First-principles data

amorphous Al$_2$O$_3$ surface with OH at an areal density of 7.2 nm⁻², surface O atom (bonded to H, and to Si of the adsorbate; donating an H bond to O; 1.1 Å below the adsorbate-free surface's top heavy atom) beside reacted SiHCl3 (split into Cl2H2OSi (with OH from the slab, with no bond to the surface) and Cl (on Al)), coverage 0.90 per nm²
functional: r2SCAN ΔSCF on r2SCAN+rVV10 geometries
remark: its lab check passed, but had no case like this; one small patch, and a learned potential made the glass; the surface is metastable, as it has a lower form; other products may be lower
O 1s binding energy (referenced to the vacuum level of the adsorbate-free surface, calibrated to one measured line): 537.68 eV
O 1s relative binding energy (substrate line set to zero): 1.65 eV
initial-state contribution to the substrate-referenced oxygen 1s binding-energy shift: 1.11 eV
O 1s XPS shift due to final-state effects, measured from the substrate's own peak: 0.54 eV